{"compound": "clean In2O3(111) surface of the bixbyite phase", "system": "reaction In* + Al(C2H5)3(g) → [1 Al in In's place]* + In(C2H5)3(g) at a top In atom (originally bonded to 5 O), in-plane supercell area: 1.78 nm2", "method": "ωB97M-V//r²SCAN+rVV10", "remark": "not checked against measurements", "calculated reaction energy of the conversion reaction [eV]": -1.65}
{"compound": "bare α-Al2O3(0001)", "system": "reaction Al* + BBr3(g) → [1 B in Al's place]* + AlBr3(g) at a top Al atom (originally bonded to 3 O), 1.37 nm² cell", "method": "r²SCAN+rVV10", "remark": "not checked against measurements", "calculated reaction energy of the conversion reaction [eV]": -1.92}
{"compound": "β-Ga2O3 (010), clean surface", "system": "reaction Ga* + SnCl4(g) → [1 Sn in Ga's place, with 1 Cl adsorbed]* + GaCl3(g) at a top Ga atom (originally bonded to 3 O), in-plane supercell area: 1.37 nm2", "method": "r²SCAN+rVV10", "remark": "not checked against measurements; the surface is metastable, as it has a lower form", "calculated reaction energy of the conversion reaction [eV]": -0.65}
{"compound": "pristine anatase TiO2(101)", "system": "reaction Ti* + TaCl5(g) → [1 Ta in Ti's place, with 1 Cl adsorbed]* + TiCl4(g) at a top Ti atom (originally bonded to 5 O), in-plane supercell area: 1.55 nm2", "method": "r²SCAN+rVV10", "remark": "not checked against measurements", "calculated reaction energy of the conversion reaction [eV]": -1.15}